First-principles data

N2H4 adsorbed on Ir(111) precovered with 3.9 NH per nm² (1.03 nm² cell) was studied in rev-vdW-DF2 (remark: the layer has a lower arrangement that the search missed; the search may have missed a lower arrangement of the layer), where its smallest bond length between N of the adsorbate and Ir of the surface equals 2.15 Å, its N–H bond distance in the adsorbate equals 1.03 Å and its N-N bond length of the adsorbed species equals 1.45 Å.